{"compound": "3C-carborundum", "system": "Hᵢ–Hᵢ, 3C polytype, charge 0, Cs symmetry, local vibrational mode: the 3rd highest of 5, a bend or wag of H across its bond to Si", "method": "HSE06 at r2SCAN's lattice", "harmonic frequency [cm-1]": 1423}
{"compound": "N2H4 adsorbed on Ru(0001) precovered with 2.0 tmm per nm²", "system": "1.02 nm² cell, tmm: trimethylenemethane", "method": "rev-vdW-DF2", "total net Bader charge summed over the adsorbate atoms [e]": 0.15, "ΔWF on adsorption [eV]": -0.85, "top harmonic vibrational frequency of the adsorbed species [cm-1]": 3354}
{"compound": "A-lanthanum sesquioxide", "system": "Hf_La–Hᵢ, charge state +2, C1 symmetry", "method": "RPBE at r2SCAN's lattice", "d(H–O) at the defect [Å]": 0.996, "H···A distance (A = nearest acceptor faced by the defect H, here O) [Å]": 1.676}
{"compound": "antipolar orthorhombic (Pbca) Hf₀.₅Zr₀.₅O₂ co-doped with 3.12 cat.% Y and 3.12 cat.% P", "system": "zero stress, one Hf₁₅Zr₁₅YPO₆₄ special quasirandom structure (SQS)", "method": "r2SCAN+rVV10", "remark": "not checked against measurements", "ΔE relative to the polar Pca2_1 phase [meV per formula unit]": 1.0}
{"compound": "wurtzite gallium mononitride", "space_group": "P6₃mc", "system": "B_Ga–Cd_Ga, lowest-energy configuration for each charge state", "method": "HSEsol", "remark": "not checked against measurements", "P_min (q = 0), lowest principal value of the elastic dipole tensor Pij (P > 0 for expansion) [eV]": -8.8, "middle principal value of the elastic dipole tensor Pij at q = 0 (positive = expands the crystal) [eV]": -5.6, "largest eigenvalue of the defect force-dipole tensor at charge 0 (positive when the defect expands the lattice) [eV]": -4.0}
{"compound": "V_Ga near the interface of SiO₂ on polar GaN surfaces", "system": "GaN side of interface 1, the Ga-face (0001) of GaN facing SiO₂, 5.9 Å in, 4 N neighbours", "method": "HSE", "remark": "one site in one model; this method missed its lab check; includes rebonding", "ET,vert(0→-1) − EV(GaN) [eV]": 1.89, "Franck-Condon relaxation energy in charge state -1 after the vertical transition from 0 [eV]": 0.59, "ET,vert(-1→0) − EV(GaN) [eV]": 0.71, "Franck-Condon relaxation energy in charge state 0 after the vertical transition from -1 [eV]": 0.60, "ΔQ (0/-1) [amu^½ Å]": 8.5}
{"compound": "Si on C's site near the interface of nitrided SiO2 on the polar faces of 4H-SiC", "system": "6.4 Å into the 4H-SiC from interface 1, the Si face, (0001), of 4H-SiC against nitrided SiO2, at a site bonded to 4 Si", "method": "HSE", "remark": "one site in one model; shallow levels aren't counted", "equilibrium charge state for EF = E_VBM of 4H-SiC [e]": 1, "q(EF = EC), 4H-SiC [e]": 0.00}
{"compound": "clean (10-10) surface of wurtzite ZnO", "system": "Si atom (in Cl3Si; bonded to 3 Cl, and to O of the surface) of the adsorbed product of the step Si2Cl6 → SiCl3* + SiCl3* (SiCl3 = trichlorosilyl), coverage = 0.75/nm2", "method": "PBEsol ΔSCF on r2SCAN+rVV10 geometries", "remark": "its lab check passed, but had no case like this; the product may have lower forms", "Si 2p3/2 binding energy (referenced to the vacuum level of the adsorbate-free surface, calibrated to one measured line) [eV]": 108.40}
{"compound": "6L WSe₂ stack with AbA BcB CaC BcB CaC BcB stacking", "system": "site order: bottom to top, uppercase = anion", "method": "r2SCAN+rVV10", "remark": "not checked against measurements", "V_2 − V_1 (mean electrostatic potential at each layer's atoms, layers numbered from the bottom) [mV]": -40.1, "electron transfer into layer 2 from the underlying layer 1 [×10¹² cm⁻²]": 1.34, "V_3 − V_2 (mean electrostatic potential at each layer's atoms, layers numbered from the bottom) [mV]": -47.5, "electron transfer into layer 3 from the underlying layer 2 [×10¹² cm⁻²]": 1.47, "V_4 − V_3 (mean electrostatic potential at each layer's atoms, layers numbered from the bottom) [mV]": 46.8, "electron transfer into layer 4 from the underlying layer 3 [×10¹² cm⁻²]": -1.50}
{"compound": "anatase titanium(IV) oxide", "space_group": "I4₁/amd", "system": "point defect Gd_Ti", "method": "r2SCAN with HSE06 band edges", "remark": "this method missed its lab check on levels", "0–0 transition energy for electron capture starting from charge state 0 [eV]": 2.75, "relaxation energy for electron capture in charge state 0 [eV]": 1.30, "average phonon energy ⟨ħω⟩ for electron trapping at a defect of charge 0 [meV]": 55, "lower bound on the Huang–Rhys factor S for electron capture in charge state 0": 23.5, "classical electron capture barrier for charge state 0 [eV]": 0.40, "emission bandwidth at room temperature for electron capture by a center of charge 0 [eV]": 0.71}
{"compound": "wurtzite aluminium nitride", "space_group": "P6₃mc", "system": "S_N–V_Al, charge 0, spin 1, about Cs symmetry, nucleus: Al with 4 N at 1.87 to 1.89 Å, 1.88 Å from the atom with the most spin, mean of 2 alike", "method": "PBEsol on HSE06 geometries", "remark": "the isotropic part lacks core polarization", "isotropic component of the aluminum-27 hyperfine interaction [MHz]": -11.8, "²⁷Al dipolar hyperfine coupling b (A∥ = a_iso + 2b) [MHz]": 0.51}
{"compound": "alpha-germanium", "system": "V_Ge–Hᵢ, lowest-energy configuration for each charge state", "method": "HSE", "remark": "the spin is unsure", "CTL (-1/-2) referenced to the valence band edge, cell volume changed hydrostatically by -1.5% [eV]": 0.445, "CTL (-1/-2) referenced to the valence band edge, cell volume changed hydrostatically by +1.5% [eV]": 0.453, "(-1/-2) transition level above the valence band maximum under -2% biaxial (001) in-plane strain, for the lowest-energy orientation [eV]": 0.284, "(-1/-2) transition level above the valence band maximum under +2% biaxial (001) in-plane strain, for the lowest-energy orientation [eV]": 0.236, "ε(-1/-2) − E_VBM for the lowest-energy orientation under [110] uniaxial stress at -1% strain [eV]": 0.337, "ε(-1/-2) − E_VBM for the lowest-energy orientation under [110] uniaxial stress at +1% strain [eV]": 0.409}
{"compound": "amorphous In-Zn oxide (In:Zn = 1:3)", "system": "O atom (bonded to 1 In and 3 Zn; 3.50 Å from the defect) at an O vacancy (charge 0; the missing O was bonded to 1 In and 3 Zn; nearest metals In at 1.7 Å, Zn at 1.8 Å, Zn at 2.1 Å, Zn at 2.5 Å and In at 3.3 Å)", "method": "r²SCAN", "remark": "not checked against measurements; a learned potential made the glass; it may ionize in a larger cell; with the core hole its sign may differ", "O 1s XPS binding energy shift (initial-state approximation) referenced to the mean of all O sites in the defect-free film [eV]": 0.19, "initial-state O 1s core-level shift (CLS) from the same atom's binding energy in the pristine structure [eV]": 0.10}
{"compound": "bare Cu2O(111)", "system": "C atom (in C4H10Al; bonded to 3 H and C, and to Cu of the surface; one of 2 alike) of reacted AlEt3 (split into C4H10Al (on Cu and O) and C2H5O (with O from the slab, with no bond to the surface)), coverage 0.81 per nm²", "method": "r2SCAN on r2SCAN+rVV10 geometries", "remark": "another termination may be more stable; the surface is metastable, as it has a lower form; other products may be lower", "initial-state Bader charge of C (no core hole) [e]": -0.09, "Bader charge on C in the core-hole state, including the charge of the hole [e]": -1.09, "gain in QTAIM electron population of the adsorbate due to the core hole (exaggerates the charge transfer)": 0.25, "peak-to-peak variation of the initial-state carbon 1s shift among like atoms [eV]": 0.06}
{"compound": "N-vacancy defect near the interface of an amorphous Al₂O₃ film on amorphous Si₃N₄", "system": "1.8 Å into a-Si₃N₄ from interface 2, 3 Si neighbors, EF = E_VBM(a-Si₃N₄), N₂ molecule reference", "method": "HSE", "remark": "one site in one model; not checked against measurements", "formation energy, charge state +3 [eV]": -0.78, "formation energy, charge state +2 [eV]": 0.53, "formation energy, charge state +1 [eV]": 1.02, "formation energy, charge state 0 [eV]": 3.86, "formation energy, charge state -1 [eV]": 6.79}
{"compound": "aqueous redox couple [WOF₂(OH)₂]⁻/[WF₂(OH)₃(H₂O)]⁻, written as [WOF₂(OH)₂]⁻ + H₂O + H⁺ + e⁻ ⇌ [WF₂(OH)₃(H₂O)]⁻", "method": "r2SCAN-D4/SMD//B3LYP-D4 with 12 explicit outer waters", "remark": "the method's mean absolute error on like measurements is 0.30 V", "standard half-cell reduction potential versus SHE [V]": -1.14}
{"compound": "Ca on Ga's site with added H near the interface of Al2O3 on GaN(0001)", "system": "distance from interface 1 3.3 Å, within GaN, (0001) Ga-face in contact with Al₂O₃", "method": "r²SCAN", "remark": "one site in one model; shallow levels aren't counted; its depth differs with its charge", "stable charge state for EF from EV to EC in GaN [e]": 0.00}
{"compound": "gas-phase protolysis Ni(tmeda)Cl2 + HN(CH3)2 → Ni(N(CH3)2)(tmeda)Cl + HCl", "system": "tmeda: tetramethylethylenediamine", "method": "ωB97X-D3(BJ)", "newly formed Ni–N bond distance in product 1 [Å]": 1.86, "BO_Mayer(Ni–N) of the new bond in product 1": 0.90, "Ni Hirshfeld charge (first product) [e]": 0.25, "interatomic distance R(H-Cl) of the newly created bond in the second product [Å]": 1.28, "Mayer's bond order for the new hydrogen-chlorine bond in the second-listed product": 0.99}
{"compound": "amorphous InGaZnO₄ cooled from the melt at 3 K/ps", "system": "O atom (of those within 4 Å) whose 1s level changes most at an O vacancy holding one H (charge -1; with two electrons trapped on metals)", "method": "r2SCAN ΔSCF", "remark": "not checked against measurements; a learned potential made the glass; some sites may ionize in a larger cell; some sites include a lasting rearrangement of the glass; most sites are probably less stable than at charge +1", "O 1s ΔBE spread (1σ over 29 sites) [eV]": 0.37}
{"compound": "interstitial H near the Ge(001)/Al₂O₃ interface", "system": "0.0 Å into the amorphous Al2O3 from interface 2, the lower (001) face of Ge against Al2O3, bonded to 1 O at charge +1, bonded to 1 Ge at charge -1, Fermi level at the VBM of Ge, against H2 molecules", "method": "r²SCAN", "remark": "one site in one model; not checked against measurements", "formation energy, charge state +1 [eV]": -0.42}
{"compound": "bare β-Si3N4(0001)", "system": "N atom (bonded to C and W) of intact adsorbed W(NtBu)2(NMe2)2, coverage 0.67 per nm²", "method": "r2SCAN ΔSCF on r2SCAN+rVV10 geometries", "remark": "its lab check passed, but had no case like this; the surface is metastable, as it has a lower form; partly dissociated, with a bond stretched by over 18%; less sure, as electrons probably drifted into a level that the hole pulls down", "N 1s binding energy (referenced to the vacuum level of the adsorbate-free surface, calibrated to one measured line) [eV]": 403.28, "N 1s chemical shift referenced to the substrate's own N 1s line [eV]": 0.64, "final-state component of the N 1s CLS (referenced to the substrate line) [eV]": -1.04}
{"compound": "hexagonal moly disilicide", "space_group": "P6₂22", "system": "C40 structure, uniaxial tension along [0001], all other stress components relaxed", "method": "r²SCAN", "remark": "treated as a metal, though r2SCAN gives it a small gap", "ρv² of the slowest elastic wave at 10% elongation [GPa]": 94.6, "ρv² of the slowest elastic wave at 12.5% elongation [GPa]": 83.9}
{"compound": "GaAs(110) clean surface", "system": "reaction Ga(CH3)3(g) → Ga(CH3)2* + CH3* (dissociative adsorption; Ga(CH3)2 goes to the Bi atom and CH3 to the Ga atom) at two bonded surface atoms (bare Ga and bare Bi), in-plane supercell area 1.35 nm²", "method": "transition-state theory on RPBE//r2SCAN+rVV10", "remark": "r2SCAN+rVV10 missed its lab check on barriers; a barrierless path may exist", "log10 of the reaction rate per free site in s⁻¹ from the gas at 1 Torr and 400 °C": -5.7, "log10 of the reaction rate per free site in s⁻¹ from the gas at 1 Torr and 550 °C": -4.7, "log10 of the reaction rate per free site in s⁻¹ from the gas at 1 Torr and 700 °C": -3.9}
{"compound": "sapphire (aluminum(III) oxide)", "system": "Si_Al–Y_Al, lowest-energy configuration for each charge state", "method": "DD-r2SCAN", "remark": "not checked against measurements", "relaxation volume in charge state -1 with the Fermi level at the valence band maximum [Å3]": 23.5, "V_rel (q = -1, EF = CBM) [Å3]": 15.4, "rate of change of the formation energy with equibiaxial tensile strain in (001), charge -1, Fermi level at the top of the valence band [meV/%]": -764, "linear coefficient of E_f(ε) for uniaxial stress in the [100] direction, ε > 0 in tension, charge state -1, εF at the VBM [meV/%]": -270}
{"compound": "gas-phase dissociative ionization e⁻ + BCl2(OSiMe3) → BCl2⁺ + OSiMe3 + 2 e⁻", "method": "CCSD(T)//ωB97X-D3(BJ)", "remark": "not checked against measurements", "thermodynamic threshold (T = 0 K) [eV]": 13.90}
{"compound": "single S_ad on clean W₂N(001) (β-Mo₂N type, tetragonal)", "method": "transition-state theory on RPBE with rev-vdW-DF2's prefactor", "remark": "the same calculation in r2SCAN+rVV10 missed its lab check on barriers; the surface is metastable, as it has a lower form", "single-path hopping rate in the second most favorable direction at 25 °C [s⁻¹]": 1.4e-12, "single-path hopping rate in the second most favorable direction at 100 °C [s⁻¹]": 1.1e-07, "single-path hopping rate in the second most favorable direction at 250 °C [s⁻¹]": 0.041, "single-path hopping rate in the second most favorable direction at 400 °C [s⁻¹]": 51}
{"compound": "oxygen at an interstitial site near the junction of orthorhombic-phase Hf₀.₅Zr₀.₅O₂(100) and amorphous SiO₂", "system": "1.3 Å into the amorphous SiO2 from interface 1, bonded to 1 O + 1 Si at charge 0, bonded to 1 Hf + 1 Si at charge -2, Fermi level at the VBM of orthorhombic Hf0.5Zr0.5O2, against O2 molecules", "method": "r²SCAN", "remark": "one site in one model; not checked against measurements", "formation energy, charge state 0 [eV]": 0.87, "formation energy, charge state -1 [eV]": 2.63, "formation energy, charge state -2 [eV]": 3.47}
{"compound": "Na-In co-doped wurtzite ZnO with 25% Na and 25% In on the cation sites", "system": "zero stress, one Zn₂₄Na₁₂In₁₂O₄₈ special quasirandom structure (SQS)", "method": "HSE06 on r2SCAN+rVV10 geometries", "remark": "this method missed its lab check", "theoretical band gap (counting any defect levels) [eV]": 1.72}
{"compound": "O-vacancy defect in an a-In-Zn-O film composition of In:Zn = 1:2 (atomic)", "method": "DD-PBE0 + transition-state theory with r2SCAN prefactors", "remark": "a learned potential made the glass; not checked against measurements", "σEa of the defect diffusion coefficient over samples, charge +2, 100 to 400 °C [eV]": 0.15}
{"compound": "hexagonal tungsten monocarbide", "space_group": "P-6m2", "system": "vacancy-mediated indium diffusion, substituting for C, as a complex with a vacant C site", "method": "RPBE on r2SCAN geometries", "remark": "not checked against measurements; an upper bound; activation energies built on it missed their lab check", "Em in the (001) plane [eV]": 3.10, "upper bound on the migration barrier for three-dimensional diffusion [eV]": 4.79, "highest saddle-point energy for solute jumps, relative to the most stable solute–vacancy pair [eV]": 2.21}
{"compound": "a-InGaO (In:Ga = 1:1)", "system": "O atom (bonded to 3 In at 2.10 to 2.12 Å), quenched, defect-free, sample ID 5", "method": "r²SCAN", "remark": "such values missed their lab check; a learned potential made the glass", "¹⁷O quadrupole coupling C_Q (eQV_zz/h) [MHz]": 4.68, "η (EFG)": 0.79}
{"compound": "B/Ag(100) (single adatom)", "method": "GGA-PBEsol", "remark": "not checked against measurements", "energy of adsorption from the free atom (negative for stable adsorption) [eV]": -4.854}